With B3LYP, we obtain for K₂AgCoCl₆ [P3̄m1] a calculated energy gap of 2.8 eV.
Calculations on HfTiRh₆In₄ [Amm2] (-1% (001) biaxial strain) with r²SCAN yield a calculated energy gap of 0.0 eV.
With HSE06, we obtain for Co₂Al₃ [I4/mmm] (external pressure of 4.5 GPa) a calculated energy gap of 0.0 eV.
With HSE06, we obtain for VAu2 [Cmcm] a calculated energy gap of 0.0 eV.